1. LaY4Al2, (11-20)-oriented film, thickness t ≈ 8 Å (ordered-cell indices), Ga substitution at the outermost Al sites: r2SCAN N(E) within ~0.2 eV of EF 1.196 states/eV per atom
2. La2Cu2Ga [Immm]: EV93 N(E) within ~0.2 eV of EF 0.955 states/eV per atom
3. Ti2Ru (010) surface [Cmcm], 13.2-Å-thick slab: HSE06 N(E) within ~0.2 eV of EF 0.789 states/eV per atom
4. Zr2Co2Au (100) surface [P4/mbm], 10.3-Å-thick slab: r2SCAN N(E) within ~0.2 eV of EF 1.051 states/eV per atom
5. NiGe (001) surface [P4/nmm], 9.6-Å-thick slab: HSEsol+SOC (remark: doubtful) N(E) within ~0.2 eV of EF 0.446 states/eV per atom
6. TaCo3 (0001) surface [P63/mmc], 8.2-Å-thick slab: PBEsol N(E) within ~0.2 eV of EF 0.893 states/eV per atom, spin polarisation in the vicinity of the Fermi level -71.16 %, max. atomic spin moment ms 1.070 μ_B
7. YNbAsO [P4/nmm], (100) surface, 3.9 Å film: HSE06 N(E) within ~0.2 eV of EF 0.258 states/eV per atom
8. Pt4ZnAl3 [I4/mmm]: PBEsol N(E) within ~0.2 eV of EF 0.362 states/eV per atom
9. Hf2TaS3Se3 [R3], sheet, 1 layer: HSE06+D3(BJ) N(E) within ~0.2 eV of EF 0.365 states/eV per atom
10. Au8Sn (001) surface [I4/mmm], 8.2-Å-thick slab: LDA (remark: doubtful) N(E) within ~0.2 eV of EF 0.265 states/eV per atom
11. PdTe [R3m]: HSE06 N(E) within ~0.2 eV of EF 0.362 states/eV per atom
12. Au9Sn (100) surface [C2/m], 4.7-Å-thick slab: LDA N(E) within ~0.2 eV of EF 0.245 states/eV per atom
13. ScCuIn (11-20) surface [P63/mmc], 4.5-Å-thick slab: BEEF-vdW N(E) within ~0.2 eV of EF 1.212 states/eV per atom
14. FeCo8Ni3 (10-10) surface [P-31m], 11.1-Å-thick slab: optB88-vdW N(E) within ~0.2 eV of EF 1.216 states/eV per atom, spin polarisation in the vicinity of the Fermi level -72.19 %, max. atomic spin moment ms 2.543 μ_B
15. HfVAu4 [P4/mmm]: PBEsol N(E) within ~0.2 eV of EF 0.806 states/eV per atom, spin polarisation in the vicinity of the Fermi level 59.28 %, max. atomic spin moment ms 1.754 μ_B
16. Ta3Ni4 [I4/mmm]: HSE06 N(E) within ~0.2 eV of EF 0.358 states/eV per atom